Simulation summary

rock-salt KBr (Fm-3m) by LDA -> mean electron effective mass 0.35 m_e; vs observed: electron mass 0.7 m_e (polaron, cyclotron resonance)